Crystal, Symmetry, measured, Theory, G (polycrystalline average) [GPa], Effective isotropic Young modulus Y [GPa], Isotropic transverse contraction ratio, Single-crystal elastic constant C11 [GPa], Single-crystal elastic constant C12 [GPa], Single-crystal elastic constant C13 [GPa]
rock-salt lead telluride, Fm-3m, "shear modulus = 22 GPa (cubic, polycrystal, 293 K, isotropic average from single-crystal data), Young's modulus = 54.1 GPa (rock salt, ultrasonic sound velocity), Poisson's ratio = 0.26, C11 = 108 GPa (NaCl structure, single crystal, 298 K, ultrasonic), C12 = 7.64 GPa (single crystal, 303.2 K)", BLYP, 21.1, 52.0, 0.232, 81.8, 7.5, 7.5